Within r2SCAN+rVV10, the band of the rock of CH3 bonded to N (mixed with the antisymmetric N-C stretch of CH3 bonded to N; the 3rd highest in wavenumber of 3 such; 6 modes per cell) at the reacting site after the step B-O-H* + Hf(NMe2)4 → B-O-Hf(NMe2)3* + HNMe2 (earlier: BCl3 binds at O-H and loses Cl as HCl, then H2O replaces the grafted group's Cl with OH, releasing HCl (twice)) on OH-terminated α-cristobalite SiO2(101) with 4.9 single Si-OH groups per nm² (1.6 nm² cell) (remark: such values missed their lab check in r2SCAN+rVV10; the product may have lower forms) is found to have a min. harmonic freq. in the band of 1073 cm⁻¹ and a highest harmonic normal-mode frequency within the band of 1101 cm⁻¹.